When a Ga dopant on a Si site in rhombohedral ordered Ge1.5Si1.5N4 [R3] (substituted fraction x = 1/6) is calculated with LDA, the theoretical widest gap near the Fermi level is 2.588 eV and the theoretical gap between filled and empty levels is 0.000 eV.
We ran PBE on the (100) surface plane of orthorhombic TiFeB2 [Pmn21] (7.5-Å-thick slab) (remark: not the ground state) and found that its surface energy is 3.05 J/m².
When an Al dopant on a Hg site in cubic PrHg2Cd [Fm-3m] (25% Al doping) is calculated with PBEsol (remark: not the ground state), the lattice constant a is 7.149 Å, the mean distance from the doped site to its 8 nearest neighbours is 3.075 Å and the change in volume per atom is -2.179 %.
We ran PBEsol on a Sr dopant on a Ba site in tetragonal BaMn2As2 (barium manganese arsenide) [I4/mmm] (substituted fraction x = 1/5) and found that its lattice constant a is 4.004 Å, its lattice constant c is 12.96 Å, its mean distance from the doped site to its 20 nearest neighbours is 3.665 Å and its change in volume per atom is -1.224 %.
When a neutral vacancy on the Se sublattice (site 1 of 3) in a sheet of PtSeTe (36 atoms per supercell) is calculated with PBE, the density of states within about 0.4 eV of the Fermi level is 0.294 states/eV per atom.
We ran RPBE on a neutral vacancy on the Ge sublattice (site 1 of 7) in trigonal ordered Ge0.875Si0.125 [P3m1] (Si-rich case, periodic cell with 32 atoms) and found that its formation energy is 2.27 eV.
We ran revPBE on trigonal In6N5P [P3m1] and found that its density of states within about 0.4 eV of the Fermi level is 0.066 states/eV per atom.
We ran PBE on a neutral vacancy on the Cd sublattice (site 2 of 2) in monoclinic MgCd2Zn3O6 [Cm] (pure-element reservoirs, 36-atom supercell) and found that its formation energy is 4.50 eV.